Calculated properties

According to optB88-vdW, a thin (110)-oriented layer of YScAgCu (about 10 Å thick, with Lu for the outermost Y) has a work function of 3.58 eV.
According to HSE06, the (100) surface of monoclinic RuNi4Al5 (No. 12) (11.8 Å film) has a work function of 4.22 eV.
According to optB88-vdW, the (010) surface of orthorhombic Mg8Au3Sn2 (No. 65) (6.8 Å film) has a work function of 4.45 eV.
According to PBEsol, the (11-20) surface of rhombohedral SrIrZnSn (No. 160) (8.8 Å film) has a work function of 3.81 eV.
At the optPBE-vdW level, the (010) surface of Ca2Zn3In (Cm) (4.5 Å film) shows a work function of 3.48 eV.
According to PBEsol, the (100) surface of tetragonal DyNiSb2 (No. 129) (4.3 Å film) has a work function of 4.07 eV.
According to PBEsol, the (100) surface of orthorhombic CsGaP (No. 71) (5.8 Å film) (remark: doubtful: the run may have ended in a false, metastable or unconverged electronic or spin state) has a work function of 3.14 eV.
According to MS-PBEl, the (101) surface of CrRh2 (I4/mmm) (12.9 Å film) has a work function of 4.39 eV.
According to vdW-DF-cx, the (110) surface of PdAu4Ag4 (I4/mmm) (12.2 Å film) has a work function of 4.80 eV.
At the HSE06 level, the (001) surface of tetragonal CaPt4Ge2 (No. 136) (7.9 Å film) shows a work function of 4.41 eV.
At the PBEsol level, the (110) surface of tetragonal FeIr8 (No. 139) (11.4 Å film) shows a work function of 5.56 eV.
At the PBEsol level, the (11-20) surface of trigonal Co2NiSi3 (No. 164) (7.8 Å film) shows a work function of 4.90 eV.
According to PBEsol, the (101) surface of tetragonal Zr4ZnGa (No. 124) (8.2 Å film) has a work function of 3.66 eV.
According to LDA, a sheet of VSn2Se6 (R-3) (2 layers) has a work function of 5.86 eV.
At the r2SCAN level, As on the S site in a sheet of Cu2VS4 (1 in 16) (remark: doubtful) shows a work function of 5.97 eV.
According to BEEF-vdW, a thin (100)-oriented layer of TiMo2Al2 (about 10 Å thick (on the ordered crystal's own axes), with Ge for the outermost Al) has a work function of 4.60 eV.
According to HSE06, the (010) surface of orthorhombic Pt5Ni (No. 65) (11.6 Å film) (remark: doubtful) has a work function of 5.55 eV.
At the HSE06 level, the (010) surface of monoclinic La3Pt2Ge4 (No. 12) (6.5 Å film) shows a work function of 3.79 eV.
According to r2SCAN, the (11-20) surface of CaZnGe (P-6m2) (4.2 Å film) has a work function of 3.30 eV.
At the LDA level, a sheet of In3Se4 (R-3m) (2 layers) (remark: doubtful) shows a work function of 5.22 eV.
At the HSE06 level, the (100) surface of YFeGe (I4/mmm) (6.0 Å film) (remark: doubtful) shows a work function of 3.64 eV.
At the PBEsol level, the (100) surface of TaNb8 (I4/mmm) (9.8 Å film) shows a work function of 3.71 eV.
According to BLYP, the (100) surface of TiPd2Au4 (C2/m) (13.5 Å film) has a work function of 4.41 eV.
According to optB88-vdW, the (010) surface of orthorhombic TiNbNi (No. 46) (12.1 Å film) has a work function of 3.26 eV.